Simulation summary

[r²SCAN] BaLa5Ag6 (Cmmm): states at the Fermi level = 0.78 per eV per atom
[r²SCAN] Y2PtAu (Amm2): states at the Fermi level = 0.57 per eV per atom
[r²SCAN] MgTi2Se4 (C2/m): states at the Fermi level = 0.24 per eV per atom
[r²SCAN] CaAg5Zn7 (Imm2): states at the Fermi level = 0.33 per eV per atom
[r²SCAN] AgAl7 (P-1): states at the Fermi level = 0.36 per eV per atom
[r²SCAN] Ni12Al3Sb (P4/mmm): states at the Fermi level = 0.52 per eV per atom
[r²SCAN] Mg2Ir5AlSi2 (P4/mbm): states at the Fermi level = 0.30 per eV per atom
[r²SCAN] MgNiRuGe (F-43m): states at the Fermi level = 0.45 per eV per atom
[r²SCAN] Y2FeNi (Amm2): states at the Fermi level = 0.62 per eV per atom
[r²SCAN] MnTi4N5 (I4/mmm): states at the Fermi level = 0.36 per eV per atom
[r²SCAN] Zr6CoAs2 (P-62m): states at the Fermi level = 0.78 per eV per atom
[r²SCAN] Sr3Pd3Zn2 (Cmcm): states at the Fermi level = 0.40 per eV per atom
[r²SCAN] Ca3MgAl3Ge2 (P-62m): states at the Fermi level = 0.28 per eV per atom
[r2SCAN+U] Ag3Ni2RhO6 (C2/m): states at the Fermi level = 0.37 per eV per atom
[r²SCAN] Fe3Ni4Pd (Pmma): states at the Fermi level = 0.46 per eV per atom
[r²SCAN] Nb5GaGe2 (I4/mcm): states at the Fermi level = 0.61 per eV per atom
[r²SCAN] Fe4Pt5Ga (P4/mmm): states at the Fermi level = 0.51 per eV per atom
[r²SCAN] Nb2Ni9Ga (P4/mmm): states at the Fermi level = 0.65 per eV per atom
[r²SCAN] Hf2Cd (I4/mmm): states at the Fermi level = 0.54 per eV per atom
[r2SCAN+U] RaMn2Cm2O7 (I4/mmm): states at the Fermi level = 0.078 per eV per atom
[r²SCAN] SrAu3Ga (P63/mmc): states at the Fermi level = 0.31 per eV per atom
[r²SCAN] MgRh7 (Fm-3m): states at the Fermi level = 0.98 per eV per atom
[r²SCAN] Au5Sn4Sb (R-3m): states at the Fermi level = 0.45 per eV per atom
[r²SCAN] SrPd4In2 (I4/mcm): states at the Fermi level = 0.42 per eV per atom
[r²SCAN] SrNi3Zn2 (P6/mmm): states at the Fermi level = 0.48 per eV per atom
[r²SCAN] SrSnSe2F (P4/nmm): states at the Fermi level = 0.14 per eV per atom
[r²SCAN] HoMg (Pm-3m): states at the Fermi level = 1.21 per eV per atom
[r²SCAN] Ca3Pd2Ga7 (R-3m): states at the Fermi level = 0.46 per eV per atom
[r²SCAN] Y3Co2In (P4/mmm): states at the Fermi level = 0.44 per eV per atom
[r2SCAN+U] CoIrAsO6 (P-31c): states at the Fermi level = 0.13 per eV per atom
[r²SCAN] Li2PdGa (F-43m): states at the Fermi level = 0.34 per eV per atom
[r²SCAN] Sr2Pd4Ga3Bi (P-4m2): states at the Fermi level = 0.41 per eV per atom